* Al substituting for Si at the (131) twin boundary in C54 TiSi2, 2.74 solute atoms per nm², with a the shortest axis and c the longest: PBEsol + Landauer transport (remark: the same calculation in r2SCAN missed its lab check on pure metals' clean boundaries; may not be converged) specific resistance added to the clean boundary's -0.36 fΩ m², specific resistance 1.56 fΩ m², mean electron reflection probability 49.3 %, Landauer conductance per area 0.3158 ×10¹⁵ S/m²
* CH2NH2 on Al-terminated NiAl(100): r²SCAN+rVV10//rev-vdW-DF2 (remark: the same calculation in rev-vdW-DF2 missed its lab check) formation energy (against CH4(g), NH3(g) and H2(g)) -0.51 eV
* 4H-SiC(000-1), with one H on each top C atom, etch step (*Si)3CH + CH3(g) → (*Si)3C• + CH4(g) (CH3• taking H), 0.98 nm² cell: r²SCAN+rVV10 (remark: on the hexagonally stacked one of this polytype's two terraces) highest occupied level of the slab (after the step, with any gaseous product gone, relative to vacuum) -4.19 eV, lowest unoccupied level of the slab (after the step, with any gaseous product gone, relative to vacuum) -3.00 eV, change in the cell's outward dipole (after the step, with any gaseous product gone, from the surface before the step) -0.06 e Å
* standard-density a-SiO2 network prepared by the bond-switch technique, reaction Si-O + H2 → Si-H + H-O of one molecule with one Si-O bond, transition-state structure at one low-product-energy Si–O bond of 1.64 Å, attacked Si with 4 O neighbours, leaving O with 2 Si neighbours, bond angle 143° to it at the leaving O: r²SCAN+rVV10 (remark: the glass is a bond-switching model) Bader charge of the attacked Si 3.19 e, Bader charge of the leaving O -1.52 e, Bader charge of the molecule's attacking H -0.55 e, Bader charge of the transferred H 0.51 e
* [MoO(H2PO4)(OH)2(H2O)2] in aqueous solution, octahedral, doublet, ligand bound by 1 phosphoryl O, protonated at phosphoryl O ×2; ligand, in any protonation state: phosphate: B3LYP-D4/C-PCM with 12 explicit outer waters mean bond length from Mo to the ligand's phosphoryl O 2.056 Å, mean bond length from Mo to oxo 1.680 Å, mean bond length from Mo to hydroxide 1.966 Å, mean bond length from Mo to water 2.275 Å, number of hydrogen bonds donated to the outer waters 6, number of hydrogen bonds accepted from the outer waters 6
* h-BN [P63/mmc, no. 194], C incorporated on the N sublattice paired with the N vacancy (C(N)–V(N)), at the measured lattice, charge +1, spin 1/2, about Cs symmetry, nucleus: N with 3 B at 1.41 to 1.49 Å, 2.5 Å from the atom with the most spin: r²SCAN on HSE06 geometries quadrupole coupling eQVzz/h of ¹⁴N -0.76 MHz, net spin on the atom (in its Voronoi cell) 0.061 electrons
* Si(100)(2×1) with two Br atoms per dimer (one on each Si), etch step (*Si)SiBr3 + Cl2(g) → *SiCl + SiBr3Cl(g) (Cl2 breaking the last Si-Si back bond; once the site has reacted with 2 Br2), 1.18 nm² supercell: HSE06-D3(BJ)//r²SCAN+rVV10 (remark: includes the strain of a crowded layer; its k-points omit Γ, so the gap may be too wide) theoretical gap of the thin slab with its surface states (before the step) 2.04 eV, highest occupied level of the slab (before the step, relative to vacuum) -6.44 eV, lowest unoccupied level of the slab (before the step, relative to vacuum) -4.39 eV
* YSi [Cmcm], randomly placed Si vacancies, 6.2 per 100 lattice sites, or 12% of the Si sites, begun with parallel moments: GGA-PBEsol (remark: relaxed without spin) rough share of the projected density of states at the Fermi level (on Y) 91 %, rough share of the projected density of states at the Fermi level (on Si) 9 %
* 0.5 ML O/W(110) in the (2×1) phase with O in threefold hollows, reaction NH3 → NH2* + H* (dissociative adsorption), surface cell area 1.13 nm²: rev-vdW-DF2//r²SCAN+rVV10 (remark: not checked against measurements) adsorption energy before reaction (negative if bound) -1.09 eV, reaction energy (from the separated reactants to the product) -1.53 eV
* β-PbF2(111), ligand transfer F* + HCl → Cl* + HF, which hands Cl to a top Pb atom (originally bonded to 7 F), 1.35 nm² cell: rev-vdW-DF2//r²SCAN+rVV10 (remark: r2SCAN+rVV10 missed its lab check on barriers; a higher saddle may lie on the way; no saddle was found; other bonds change too) overall barrier (largest rise from any state to a later one, desorption included) 0.65 eV
* interstitial H near the interface of HfO2 on GaN(0001), 4.6 Å into the amorphous HfO2 from interface 2, the N face, (000-1), of GaN against HfO2, bonded to 1 O at charge +1, bonded to 3 Hf at charge -1: HSE06 hybrid DFT (remark: one site in one model) net spin moment (charge state +1) 0.00 μB, length of the H atom's shortest bond, to O (charge state +1) 0.963 Å, intrinsic atomic orbital (IAO) charge of the H atom (charge state +1) 0.39 e
* hexagonal GaN, P incorporated on the N sublattice paired with a F interstitial (P(N)–F(i)), charge +3, C1 symmetry, local vibrational mode: the highest of 5, mainly a stretch of N-P: HSE06 at r²SCAN's lattice (remark: the structure may be metastable in r2SCAN) harmonic wavenumber 869 cm-1
* the aqueous cleavage of the Si-N bond of Si(NHSiH3)2(NH2)-NHSiH3 (a cluster model of silicon nitride) by HF with H3PO4, 3 further explicit waters, etchant at 1 mol/L, its parts already together, associative path: r²SCAN-D4/SMD//B3LYP-D4 (remark: this method missed its lab check) Gibbs energy of the reactant complex relative to the separated reactants (25 °C) -18.0 kJ/mol, Gibbs energy of the first transition state relative to the separated reactants (Si-F forms and H transfer, 25 °C) 16.5 kJ/mol, Gibbs energy of the first intermediate relative to the separated reactants (adduct, 25 °C) -51.4 kJ/mol, Gibbs energy of the second transition state relative to the separated reactants (H transfer, 25 °C) -50.9 kJ/mol, Gibbs energy of the second intermediate relative to the separated reactants (adduct, 25 °C) -47.8 kJ/mol, Gibbs energy of the third transition state relative to the separated reactants (Si-N breaks, 25 °C) -29.2 kJ/mol
* hydrogenated amorphous silicon carbonitride (a-SiCN:H, 21 at.% H, Si46N32C26H28 cell), reaction Si-N + H2 → Si-H + H-N of one molecule with one Si-N bond, at the bond with the lowest-energy activated complex found: r²SCAN on r²SCAN+rVV10 geometries (remark: barely checked against measurements; the glass is a bond-switching model; this glass's gap and easiest reactions may be those of defects; probably about 0.2 eV too low, to judge by coupled cluster on molecules) activation barrier (from the molecule's lowest state beside the bond) 0.74 eV
* amorphous indium-gallium oxide (1:1 In:Ga), O atom (bonded to 3 Ga; 3.34 Å from the defect) at an O vacancy (charge 0; the missing O was bonded to 1 In and 2 Ga; nearest metals In at 1.3 Å, Ga at 1.6 Å, In at 3.5 Å, Ga at 3.5 Å and Ga at 3.5 Å): r2SCAN meta-GGA (remark: such values missed their lab check; a learned potential made the glass; includes a lasting rearrangement of the glass) quadrupole coupling C_Q of ¹⁷O 5.03 MHz, field-gradient asymmetry η 0.48
* amorphous Ga-Zn oxide (Ga:Zn = 5:1), O atom (bonded to 3 Ga; 2.50 Å from the defect) at an O vacancy with one H 2.1 Å away (charge -1; as H on metal; the missing O was bonded to 3 Ga; the metals nearest to the vacant site are Ga at 1.5 Å, Ga at 1.6 Å, Ga at 2.1 Å, Ga at 3.2 Å and Zn at 3.3 Å): LAK on r²SCAN geometries (remark: such values missed their lab check; a learned potential made the glass; metals trap two of the electrons) quadrupole coupling C_Q of ¹⁷O 4.96 MHz
* hydroxylated rutile SnO2(110), with 4.7 terminal OH and 4.7 bridging OH per nm², ordered monolayer of the aminosilane C10H17NSi (O-H* + R-SiMe2(NMe2) → O-SiMe2R* + HNMe2, R = phenyl): rev-vdW-DF2 (remark: not checked against measurements; sensitive to the slab's thickness; a small difference, which magnifies errors) reaction energy per added molecule (on going from 2.33 to 3.11 per nm², negative if favourable) 1.2 eV
* adsorbed CH3CH2O on Ru(0001) with preadsorbed C2H5 at 4.9 per nm², 1.02 nm² surface supercell: rev-vdW-DF2 (remark: the layer has a lower arrangement that the search missed; the search may have missed a lower arrangement of the layer) shortest bond from adsorbate O to surface Ru 2.13 Å, C-H bond length within the adsorbate 1.10 Å, C-C bond length within the adsorbate 1.51 Å, C-O bond length within the adsorbate 1.44 Å
* β-Ga2O3 [C2/m], In on Ga's site next to Zr on Ga's site, charge +1, on the Ga site with 6 O at 1.94 to 2.07 Å, atom: In with 6 O at 2.06 to 2.23 Å, part of the defect: r2SCAN meta-GGA Bader charge of In (ground state) 1.97 e
* clean (10-10)-oriented AlN surface, C atom (in C5H2F5O2; bonded to 3 F and C) of reacted hexafluoroacetylacetone (enol) (split into C5H2F5O2 (on Al and N) and F (on Al)), 1.08 nm⁻² coverage: PBEsol ΔSCF on r²SCAN+rVV10 geometries (remark: not checked against measurements; other products may be lower; less sure, as electrons probably drifted into a level that the hole pulls down) core-level C 1s binding-energy shift (relative to C bonded to 3 F and C in gaseous Hhfac, 1.34, 1.34, 1.34 and 1.52 Å from its heavy neighbours) -1.79 eV
* vapor-phase ligand metathesis of TaH3I2 with SiH4 giving TaH4I and SiH3I: ωB97X-D3(BJ) reaction entropy at 298 K and 1 bar 13.0 J/(mol K), zero-point contribution to the reaction enthalpy -3.8 kJ/mol
* MgO [Fm-3m], Fe on Mg's site, net spin 4 μB at charge 0 and 3 μB at charge -1: r2SCAN meta-GGA (remark: from an extrapolated curve; such barriers missed their lab check, and real ones can be far lower) classical capture barrier from the configuration-coordinate curves (electron capture at charge 0) 0.06 eV, Marcus capture barrier (electron capture at charge 0) 0.06 eV
* reaction [Al(C2H4NO2)(H2O)4]²⁺ ⇌ [Al(C2H4NO2)(OH)(H2O)3]⁺ + H⁺ in aqueous solution, ligand, in any protonation state: glycinate: DLPNO-CCSD(T)/CBS//B3LYP-D4 plus ωB97M-V/SMD solvation with no outer waters and a literature proton hydration energy (remark: the same calculation in ωB97M-V/SMD missed its lab check; the method's mean absolute error on like measurements is 4.4 log units) pKa at 25 °C 0.7
* gaseous AlC19H38N3O in the saturated vapor over solid Al2(C17H32N3)2(OMe)2(Me)2 (C17H32N3 has SMILES CCN(CC)C(=NC1CCCCC1)[N-]C1CCCCC1), molecular solid crystallizing in C2/c, primitive cell containing 2 formula units: PBE0-D4//rev-vdW-DF2 (remark: the same calculation in rev-vdW-DF2 missed its lab check on differences between like compounds; melting and decomposition are ignored; this method overstates metal-organics' vapor pressures, on average over tenfold) mole fraction (at the temperature where the vapor pressure is 1 Torr) 0.70
* bare Ir(111), band of the C-H stretch of CH bonded to two C and Pt (2 modes per cell) at the reacting site after the step Pt(MeCp)Me3 → Pt(MeCp)Me2* + Me*, 1.0 nm² cell: r²SCAN+rVV10 (remark: such values missed their lab check in r2SCAN+rVV10; other bonds also changed, which the equation doesn't show; the product may have lower forms) harmonic wavenumber of the band's lowest mode 3181 cm-1, harmonic wavenumber of the band's highest mode 3198 cm-1
* In2O3 with an amorphous structure, O atom (bonded to 4 In; 3.90 Å from the defect) at interstitial H (charge +1; as a hydroxyl; nearest metals In at 2.6 Å, In at 2.6 Å, In at 2.6 Å, In at 2.7 Å and In at 2.8 Å): r2SCAN meta-GGA (remark: not checked against measurements; a learned potential made the glass; without the cell's charged background, about 0.2 eV higher per unit of positive charge; with the core hole its sign may differ) initial-state O 1s binding-energy shift (relative to its element's mean in the defect-free film) 0.32 eV, initial-state O 1s binding-energy shift (relative to the same atom without the defect) 0.15 eV
* LiF [Fm-3m, no. 225], tensile loading in the [111] direction, uniaxial stress state: r2SCAN meta-GGA stiffness of the softest long-wavelength acoustic wave (at 15% tensile strain) 3.7 GPa
* Cu monomer at a close-packed step on Pt(100): GGA-PBEsol (remark: the same calculation in r2SCAN+rVV10 missed its lab check on barriers) hopping barrier on the upper terrace 0.840 eV, hopping barrier along the step's foot 0.609 eV, barrier for descending the step by a hop, from its upper edge 0.915 eV, Ehrlich-Schwoebel barrier by a hop (descent saddle less terrace saddle) 0.098 eV, barrier for descending the step by exchange, from its upper edge 1.284 eV, Ehrlich-Schwoebel barrier by exchange (descent saddle less terrace saddle) 0.467 eV
* monoclinic ZrO2 [P21/c], C on O's site next to Sr on Zr's site, charge +1, spin 1/2, on the O site with 3 Zr at a mean 2.09 Å, about C1 symmetry, nucleus: Zr with 7 O at 2.02 to 2.42 Å and 1 C at 2.77 Å, 2.77 Å from the atom with the most spin: DD-PBE0 on HSE06 geometries (remark: this charge is never the stable one; the isotropic part lacks core polarization) axial ⁹¹Zr hyperfine coupling b (A∥ = a + 2b) -1.61 MHz
* bare Ta(110) surface, ordered monolayer of the alcohol C12H26O (R-OH → RO* + ½ H2, R = dodecyl), 4.35 molecules/nm², 1 per cell: BEEF-vdW on rev-vdW-DF2 geometries (remark: this kind of calculation missed its lab check; such changes were mostly too negative) change in work function on coating -2.26 eV
* aqueous [Cr(C4H3O6)(H2O)3], octahedral, quartet, ligand bound by 1 alcohol O and 2 carboxyl O, protonated at alcohol O; ligand, in any protonation state: L-tartrate: ωB97M-V/SMD//B3LYP-D4 with no outer waters HOMO energy -9.313 eV, LUMO energy (may be a diffuse state) 0.547 eV, continuum solvation energy -276.3 kJ/mol, dipole moment 23.29 D
* RuTi [Pm-3m], Hf on Ti's site, rich limits set by the pure elements or spontaneous vacancies, ignoring other compounds: r2SCAN meta-GGA (remark: not checked against measurements) solution energy (Ru-rich, Hf from bulk Hf) -1.44 eV, solution energy (Ti-rich, Hf from bulk Hf) 0.25 eV